Simulation summary

With GGA-PBEsol, we obtain for a (010) slab of InSb in #59 (14.6 Å film) a theoretical energy gap of 0.00 eV. As measured, bulk InSb (sphalerite, F-43m) has a band gap of 0.17 eV (300 K, direct).
Calculations on ordered Sc0.5Ga0.5N in #166 with HSE yield a theoretical energy gap of 2.68 eV.
With HSE, we obtain for GaAlInP3 in #156 a theoretical energy gap of 2.00 eV.
Calculations on Sb2S3 in R-3m with HSE06@PBE yield a theoretical energy gap of 0.56 eV. Experimentally, Sb2S3 (antimonite, Pnma) has a band gap of 1.7 eV.